We ran PET-OMat-S+D3(BJ) (machine-learned potential) on ordered ZnS0.6Te0.4 (space group C2) and found that its V/N is 22.6 Å^3/atom.
When LiMg2Sn (space group Cm) is calculated with LDA, the V/N is 20.6 Å^3/atom.
We ran PET-OMAD-S+D3(BJ) (machine-learned potential) on YLuCl6 (space group C2) and found that its V/N is 27.5 Å^3/atom.
We ran rigid-ion Morse (force field) on ordered Ba0.25Sr0.25Ca0.5TiO3 (space group I4/mmm) and found that its V/N is 11.9 Å^3/atom.